Relaxed structures from a DFT study of Cu on Al's site at the Al core of the 30° Shockley partial in AlAs (F-43m)

They can include metastable forms and reference structures, such as a clean host or a free molecule. Learned potentials proposed many of the starting structures, and made any amorphous part.

The defect in the dipole's cell (Al287As288Cu), relaxed in r2SCAN:
576
Lattice="21.4726 -19.6914 0.9582 20.3661 19.6914 -0.876 0 0 16.0645" pbc="T T T"
As 12.512 9.417 -0.374
Al 14.849 10.231 -0.255
Al 28.771 10.234 -0.314
As 17.218 6.143 -0.202
As 24.19 6.131 -0.167
Al 26.502 6.947 -0.224
Al 19.543 6.953 -0.168
As 19.513 9.411 -0.188
As 26.466 9.404 -0.234
Al 21.834 10.224 -0.182
As 14.873 12.693 -0.235
As 21.833 12.683 -0.153
Al 17.204 13.513 -0.161
Al 24.147 13.499 -0.182
As 21.95 2.856 -0.082
Al 17.288 3.688 -0.132
Al 24.262 3.673 -0.104
As 17.267 15.973 -0.078
As 24.169 15.958 -0.109
Al 19.601 16.806 -0.053
Al 15.24 0.417 0.042
Al 22.08 0.4 0.046
As 12.995 -0.46 0.126
Al 29.157 0.43 0.056
Al 26.926 -2.858 0.247
Al 13.016 -2.923 0.279
As 29.343 -6.955 0.39
As 31.701 -3.593 0.393
Al 10.744 -6.308 0.46
Al 31.668 -6.072 0.482
As 10.779 -3.896 0.466
As 8.402 -7.014 0.589
Al 6.101 -2.9 0.705
Al 34.075 -2.813 0.78
As 6.148 -0.427 0.844
Al 3.908 0.444 0.948
As 34.249 -0.402 1.083
As 41.273 -0.422 1.054
Al 38.968 0.406 1.111
As 4.235 2.887 1.198
Al 6.595 3.686 1.268
Al 34.537 3.783 1.443
As 6.653 6.146 1.371
As 34.605 6.228 1.495
Al 8.999 6.934 1.555
Al 11.345 10.263 1.612
Cu 32.288 0.671 1.708
As 11.441 2.819 1.665
As 32.289 2.983 1.662
As 13.708 6.139 1.711
Al 29.963 7.006 1.659
As 29.94 9.454 1.677
As 9.597 -0.614 1.752
Al 13.765 3.68 1.787
Al 27.722 3.688 1.831
As 20.709 6.134 1.848
As 27.666 6.149 1.778
Al 23.027 6.948 1.838
Al 16.04 6.955 1.793
As 16.022 9.415 1.766
As 22.993 9.405 1.822
Al 18.35 10.23 1.818
Al 25.308 10.218 1.782
As 18.363 12.69 1.847
As 25.298 12.675 1.809
As 18.46 2.862 1.898
As 25.422 2.856 1.909
Al 20.779 3.677 1.912
Al 20.686 13.509 1.866
As 20.738 15.97 1.946
Al 23.057 16.803 1.927
Al 25.583 0.398 2.028
As 16.308 -0.414 2.105
As 23.271 -0.42 2.056
As 30.278 -0.384 2.124
Al 11.787 0.405 2.053
Al 18.613 0.41 2.061
As 18.764 -16.819 2.187
Al 21.075 -15.987 2.155
As 21.144 -13.526 2.238
Al 23.466 -12.708 2.25
As 21.086 -3.688 2.186
Al 16.441 -2.87 2.211
Al 23.405 -2.874 2.193
Al 16.541 -12.673 2.293
As 16.54 -10.22 2.325
As 23.492 -10.247 2.281
Al 18.852 -9.412 2.281
Al 25.819 -9.432 2.327
As 18.828 -6.956 2.267
As 25.813 -6.972 2.302
Al 14.182 -6.164 2.347
Al 21.144 -6.144 2.252
As 14.141 -3.704 2.306
As 28.114 -3.692 2.286
Al 30.435 -2.802 2.335
Al 28.142 -6.148 2.372
Al 9.564 -3.015 2.392
As 30.495 -10.281 2.471
Al 11.895 -9.449 2.458
As 11.881 -7 2.492
As 32.835 -6.951 2.518
Al 7.24 -6.206 2.608
Al 35.177 -6.16 2.722
As 7.254 -3.755 2.662
Al 7.499 0.415 2.731
As 35.228 -3.701 2.794
Al 37.575 -2.877 2.89
As 2.84 -0.423 2.966
Al 0.547 0.419 3.019
Al 35.451 0.425 3.049
As 37.761 -0.417 3.09
As 7.819 2.825 3.261
As 35.675 2.88 3.402
Al 33.433 6.997 3.52
Al 10.189 3.592 3.606
Al 31.117 3.81 3.598
As 10.182 6.075 3.592
As 12.513 9.415 3.644
As 31.106 6.247 3.668
Al 12.512 6.94 3.697
Al 28.779 10.247 3.697
As 14.946 2.857 3.835
As 28.863 2.88 3.847
As 17.213 6.133 3.816
As 24.192 6.136 3.846
Al 19.54 6.949 3.849
Al 26.502 6.96 3.787
As 19.516 9.409 3.828
As 26.471 9.417 3.781
Al 14.847 10.234 3.763
Al 21.838 10.226 3.834
As 14.867 12.7 3.783
Al 24.163 13.508 3.834
As 21.949 2.857 3.931
Al 17.279 3.676 3.888
Al 24.256 3.677 3.905
As 21.846 12.688 3.862
Al 17.2 13.514 3.854
As 17.253 15.975 3.936
As 24.218 15.974 3.905
Al 22.099 0.402 4.048
Al 28.974 0.415 3.98
Al 19.585 16.804 3.963
As 19.799 -0.419 4.062
As 26.69 -0.427 4.086
Al 15.087 0.41 4.08
As 22.222 -16.811 4.158
Al 17.61 -15.988 4.206
Al 24.552 -15.983 4.172
As 17.61 -3.695 4.215
As 24.579 -3.698 4.225
Al 19.917 -2.874 4.185
As 12.749 -0.427 4.19
As 17.672 -13.523 4.287
As 24.626 -13.524 4.261
Al 19.986 -12.703 4.254
Al 26.959 -12.711 4.328
As 20.003 -10.241 4.286
As 26.993 -10.247 4.348
Al 15.375 -9.427 4.345
Al 22.323 -9.426 4.285
As 15.355 -6.973 4.339
As 22.307 -6.967 4.269
Al 17.663 -6.151 4.277
Al 24.632 -6.156 4.295
Al 12.958 -2.882 4.299
Al 26.904 -2.877 4.254
As 13.069 -10.252 4.435
As 29.338 -6.958 4.406
As 31.685 -3.622 4.402
Al 29.328 -9.432 4.456
Al 10.689 -6.147 4.484
Al 31.67 -6.104 4.5
As 10.646 -3.656 4.497
As 8.394 -6.991 4.604
Al 6.174 -2.899 4.716
Al 34.043 -2.876 4.792
As 6.436 -0.433 4.811
Al 4.094 0.412 4.934
As 34.311 -0.412 5.104
As 41.196 -0.422 5.073
Al 38.896 0.418 5.122
As 4.267 2.869 5.205
Al 6.614 3.676 5.267
Al 32.198 0.662 5.409
Al 34.585 3.75 5.438
As 6.663 6.139 5.376
As 34.584 6.198 5.515
As 32.253 3.039 5.632
Al 9.004 6.933 5.565
Al 11.348 10.26 5.63
As 11.399 2.789 5.706
As 13.697 6.12 5.732
Al 29.946 7.018 5.684
As 29.935 9.462 5.695
Al 13.743 3.655 5.813
Al 27.698 3.7 5.839
As 27.654 6.156 5.795
Al 16.033 6.945 5.809
As 16.02 9.407 5.779
As 22.992 9.402 5.839
Al 18.349 10.226 5.832
Al 25.306 10.214 5.8
As 25.294 12.669 5.831
As 18.466 2.861 5.912
As 25.404 2.859 5.925
Al 20.783 3.676 5.929
As 20.711 6.132 5.863
Al 23.028 6.945 5.854
As 18.365 12.687 5.857
Al 20.689 13.509 5.876
As 20.744 15.97 5.949
Al 23.063 16.808 5.926
As 30.159 -0.416 6.047
Al 18.627 0.408 6.046
As 16.329 -0.421 6.058
As 23.228 -0.427 6.085
Al 25.521 0.403 6.064
As 18.744 -16.814 6.205
Al 21.063 -15.985 6.174
As 21.077 -3.695 6.209
Al 16.441 -2.877 6.211
Al 23.393 -2.881 6.213
As 21.138 -13.524 6.255
Al 16.529 -12.69 6.309
Al 23.46 -12.701 6.267
As 16.529 -10.234 6.347
As 23.49 -10.241 6.297
Al 18.843 -9.422 6.3
Al 25.819 -9.429 6.346
As 18.82 -6.965 6.289
As 25.815 -6.967 6.319
Al 14.185 -6.17 6.347
Al 21.137 -6.152 6.272
As 14.142 -3.713 6.284
As 28.11 -3.682 6.304
Al 11.66 0.391 6.273
Al 11.893 -9.454 6.441
As 11.882 -7.007 6.439
Al 28.146 -6.147 6.392
Al 30.449 -2.862 6.358
As 30.497 -10.282 6.486
As 32.837 -6.954 6.54
Al 7.235 -6.218 6.637
Al 9.537 -3.012 6.63
Al 35.175 -6.149 6.739
As 7.232 -3.771 6.717
As 35.213 -3.678 6.826
Al 37.571 -2.879 6.909
As 2.864 -0.415 6.906
Al 0.562 0.42 6.979
Al 7.37 0.44 6.953
As 37.718 -0.415 7.118
Al 35.415 0.447 7.222
As 9.543 -0.605 7.253
As 7.782 2.86 7.299
As 35.65 2.896 7.448
Al 33.426 7.004 7.546
Al 10.167 3.61 7.636
As 10.175 6.087 7.611
Al 31.095 3.773 7.691
As 31.108 6.218 7.668
Al 12.51 6.942 7.714
As 12.514 9.416 7.661
Al 28.769 10.235 7.718
As 14.97 2.859 7.849
As 17.22 6.14 7.83
Al 26.496 6.95 7.815
As 19.515 9.409 7.844
As 26.464 9.406 7.801
Al 14.85 10.234 7.774
As 14.873 12.7 7.79
As 28.836 2.887 7.854
Al 17.291 3.686 7.901
Al 24.256 3.675 7.934
As 24.186 6.131 7.867
Al 19.545 6.951 7.865
Al 21.836 10.223 7.85
As 21.835 12.682 7.879
Al 17.208 13.513 7.866
Al 24.148 13.498 7.851
As 17.27 15.974 7.943
As 24.171 15.957 7.922
Al 28.975 0.443 8.022
As 21.946 2.854 7.954
Al 19.604 16.807 7.971
As 19.761 -0.417 8.09
As 26.696 -0.422 8.074
Al 15.243 0.416 8.076
Al 22.07 0.398 8.081
As 22.228 -16.813 8.163
Al 17.603 -15.987 8.23
Al 24.559 -15.986 8.175
As 17.591 -3.69 8.234
As 24.579 -3.697 8.24
Al 19.902 -2.873 8.204
As 12.997 -0.46 8.16
As 17.665 -13.525 8.306
As 24.629 -13.526 8.268
Al 19.981 -12.705 8.271
Al 26.964 -12.721 8.338
As 20.002 -10.245 8.303
Al 22.322 -9.428 8.303
As 22.308 -6.969 8.285
Al 24.632 -6.155 8.313
Al 17.651 -6.149 8.295
Al 13.017 -2.924 8.312
Al 26.902 -2.873 8.28
As 26.995 -10.254 8.362
Al 15.363 -9.425 8.363
As 15.338 -6.967 8.358
As 29.339 -6.959 8.425
As 31.69 -3.614 8.433
As 13.048 -10.232 8.451
Al 29.329 -9.435 8.471
Al 10.744 -6.309 8.493
Al 31.669 -6.099 8.519
As 10.779 -3.896 8.499
As 8.401 -7.014 8.622
Al 6.102 -2.901 8.736
Al 34.046 -2.819 8.841
As 6.151 -0.428 8.873
Al 3.911 0.444 8.975
As 41.257 -0.418 9.066
Al 38.95 0.414 9.117
As 34.185 -0.366 9.198
As 4.237 2.887 9.229
Al 6.597 3.687 9.3
As 6.654 6.147 9.404
Al 34.539 3.754 9.495
As 34.583 6.201 9.535
Al 9 6.934 9.588
Al 11.347 10.262 9.647
As 11.442 2.819 9.697
As 32.233 3.019 9.671
As 13.708 6.138 9.745
Al 29.954 7.007 9.699
As 29.939 9.453 9.708
As 9.597 -0.613 9.785
Al 13.766 3.68 9.82
As 27.662 6.145 9.815
Al 16.041 6.955 9.823
As 16.023 9.414 9.793
Al 18.351 10.23 9.848
Al 25.307 10.218 9.819
As 25.298 12.675 9.844
As 18.462 2.861 9.934
As 25.42 2.856 9.949
Al 27.721 3.685 9.895
As 20.709 6.133 9.883
Al 23.027 6.947 9.876
As 22.993 9.405 9.857
As 18.364 12.691 9.876
Al 20.687 13.51 9.895
As 30.076 -0.434 10.016
Al 20.782 3.676 9.951
As 20.739 15.971 9.973
Al 23.058 16.804 9.956
As 16.311 -0.414 10.14
As 23.254 -0.424 10.096
Al 11.788 0.405 10.086
Al 18.616 0.409 10.1
Al 25.557 0.4 10.085
As 18.752 -16.817 10.215
Al 21.07 -15.987 10.184
As 21.08 -3.693 10.22
Al 16.441 -2.872 10.245
Al 23.398 -2.879 10.231
As 21.14 -13.527 10.269
Al 16.526 -12.689 10.33
Al 23.464 -12.709 10.281
As 23.489 -10.248 10.313
Al 18.844 -9.422 10.314
As 18.822 -6.964 10.3
As 25.81 -6.974 10.335
Al 21.139 -6.15 10.286
As 14.141 -3.706 10.339
As 28.095 -3.696 10.323
As 16.53 -10.234 10.358
Al 25.817 -9.434 10.36
Al 14.182 -6.166 10.38
Al 28.139 -6.154 10.41
Al 9.564 -3.015 10.425
Al 30.418 -2.842 10.37
Al 32.211 0.67 10.357
As 30.496 -10.28 10.505
Al 11.895 -9.452 10.493
As 11.881 -7.003 10.524
As 32.84 -6.951 10.556
Al 7.239 -6.206 10.641
Al 35.184 -6.158 10.749
As 7.253 -3.754 10.695
As 35.24 -3.697 10.825
Al 7.498 0.415 10.763
Al 37.593 -2.884 10.92
As 2.84 -0.422 10.988
Al 0.548 0.421 11.034
As 37.815 -0.428 11.11
Al 35.515 0.381 11.192
As 7.819 2.824 11.294
As 35.664 2.859 11.454
Al 10.189 3.591 11.638
As 10.182 6.074 11.625
Al 33.434 6.996 11.57
Al 31.151 3.821 11.73
As 31.105 6.255 11.699
Al 12.512 6.94 11.73
As 12.513 9.414 11.678
Al 28.779 10.246 11.732
As 17.213 6.135 11.848
Al 26.507 6.955 11.831
As 26.472 9.413 11.816
Al 14.849 10.23 11.79
As 14.871 12.692 11.807
As 14.946 2.857 11.868
As 28.895 2.857 11.885
Al 17.279 3.677 11.921
As 24.196 6.133 11.883
Al 19.54 6.951 11.882
As 19.514 9.411 11.86
Al 21.836 10.228 11.867
As 21.844 12.69 11.895
Al 17.202 13.511 11.886
Al 24.161 13.511 11.866
As 24.214 15.976 11.937
As 21.957 2.857 11.969
Al 24.267 3.675 11.954
As 17.261 15.97 11.969
Al 19.59 16.804 11.993
As 19.807 -0.418 12.103
As 26.704 -0.423 12.119
Al 15.087 0.41 12.113
Al 22.11 0.403 12.1
Al 29.009 0.382 12.077
As 22.221 -16.81 12.185
Al 17.6 -15.992 12.242
Al 24.551 -15.982 12.201
As 17.611 -3.694 12.249
Al 19.918 -2.873 12.221
As 12.749 -0.427 12.223
As 17.668 -13.527 12.321
As 24.627 -13.523 12.292
Al 19.983 -12.705 12.286
As 20.001 -10.243 12.319
Al 22.322 -9.426 12.318
As 22.307 -6.967 12.302
Al 17.664 -6.151 12.31
Al 24.632 -6.155 12.33
As 24.579 -3.697 12.259
Al 12.958 -2.882 12.332
Al 26.903 -2.872 12.304
Al 26.96 -12.708 12.36
As 26.996 -10.243 12.38
Al 15.376 -9.427 12.38
As 15.355 -6.973 12.372
As 29.346 -6.949 12.44
As 31.708 -3.589 12.432
As 13.07 -10.252 12.468
Al 29.331 -9.425 12.489
Al 10.689 -6.147 12.516
Al 31.676 -6.079 12.53
As 10.645 -3.656 12.529
As 8.394 -6.992 12.636
Al 6.171 -2.898 12.748
Al 34.093 -2.85 12.843
As 6.431 -0.432 12.842
Al 4.088 0.413 12.964
Al 32.302 0.667 12.96
As 41.229 -0.424 13.097
As 34.454 -0.444 13.239
Al 38.94 0.418 13.153
As 4.264 2.87 13.236
Al 6.612 3.676 13.298
As 6.663 6.14 13.407
Al 34.576 3.751 13.502
As 34.598 6.203 13.555
Al 9.004 6.934 13.597
As 11.397 2.789 13.738
As 32.288 3.004 13.708
Al 29.954 7.017 13.726
As 29.937 9.462 13.727
Al 11.345 10.268 13.66
Al 13.742 3.655 13.845
As 13.696 6.12 13.764
As 27.667 6.14 13.83
Al 16.031 6.946 13.841
As 16.018 9.408 13.811
Al 25.307 10.215 13.832
As 18.466 2.863 13.945
Al 27.739 3.675 13.891
As 20.711 6.134 13.896
Al 23.029 6.946 13.888
As 22.992 9.404 13.871
Al 18.347 10.227 13.865
As 18.363 12.688 13.893
As 25.293 12.67 13.863
Al 20.686 13.511 13.91
As 25.432 2.856 13.965
Al 20.784 3.677 13.963
As 20.741 15.972 13.984
Al 23.06 16.809 13.96
As 16.33 -0.42 14.091
As 23.267 -0.42 14.13
As 30.308 -0.352 14.074
Al 18.628 0.409 14.081
Al 25.578 0.399 14.128
As 18.749 -16.811 14.234
Al 21.065 -15.982 14.202
As 21.084 -3.689 14.243
Al 16.441 -2.875 14.243
As 21.142 -13.522 14.285
Al 16.535 -12.684 14.347
Al 23.463 -12.698 14.298
As 23.494 -10.237 14.328
Al 18.848 -9.417 14.333
As 18.825 -6.96 14.322
Al 21.142 -6.147 14.305
As 14.143 -3.711 14.316
As 28.134 -3.666 14.335
Al 23.402 -2.875 14.251
Al 11.658 0.391 14.304
As 16.535 -10.228 14.38
Al 25.823 -9.422 14.378
As 25.824 -6.959 14.351
Al 14.186 -6.169 14.379
Al 28.154 -6.13 14.424
Al 30.468 -2.791 14.383
As 30.497 -10.28 14.518
Al 11.894 -9.451 14.474
As 11.883 -7.004 14.47
As 32.835 -6.946 14.571
Al 7.235 -6.218 14.67
As 7.23 -3.771 14.749
Al 9.536 -3.011 14.662
Al 35.183 -6.167 14.77
As 35.239 -3.717 14.854
Al 37.582 -2.879 14.945
As 2.866 -0.415 14.942
Al 0.565 0.42 15.019
Al 7.366 0.44 14.985
As 37.82 -0.425 15.154
As 9.54 -0.605 15.284
Al 35.529 0.419 15.282
As 7.78 2.859 15.331
As 35.679 2.889 15.488
As 10.174 6.087 15.643
Al 33.431 7.017 15.578
Al 10.165 3.61 15.668
As 31.121 6.219 15.702
Al 12.508 6.944 15.745
Al 31.165 3.764 15.762
As 14.968 2.86 15.88
As 28.892 2.877 15.903
As 19.768 -0.414 16.121
As 26.814 -0.403 16.126
As 22.228 -16.811 16.195
Al 24.558 -15.985 16.207
Al 19.906 -2.869 16.235
Al 17.609 -15.983 16.267
As 17.68 -13.519 16.339
As 24.63 -13.525 16.3
Al 19.99 -12.699 16.304
As 20.01 -10.238 16.335
Al 22.329 -9.421 16.335
As 22.317 -6.961 16.317
Al 17.655 -6.144 16.327
Al 24.642 -6.145 16.344
As 17.594 -3.686 16.266
As 24.598 -3.685 16.271
Al 26.965 -12.719 16.37
As 26.997 -10.251 16.394
Al 15.368 -9.417 16.395
As 15.341 -6.96 16.39
As 13.052 -10.22 16.482
Al 29.33 -9.429 16.502
